Pb$_{3}$Se$_{2}$Te (P2$_{1}$/m, #11) by PBEsol → shortest distance between two atoms 3.061 Å
NaCuO$_{2}$ (C2/m, #12) by PBE → shortest distance between two atoms 1.857 Å
Ta$_{2}$NbGe$_{3}$Si$_{3}$ (C2, #5) by PBEsol → shortest distance between two atoms 2.560 Å
cryolite-type Na$_{3}$ScCl$_{6}$ by PBE → shortest distance between two atoms 2.489 Å
L1₀-ordered AuAg, (110) slab, 6.2-Å-thick slab by PBE (remark: doubtful) → shortest distance between two atoms 2.883 Å
In$_{2}$GaAlSb$_{4}$ (Cm, #8) by PBE → shortest distance between two atoms 2.692 Å
BaNi2As2 (C2/m) by PBEsol → shortest distance between two atoms 2.322 Å
NiCu5 (C2/m) by r2SCAN → shortest distance between two atoms 2.497 Å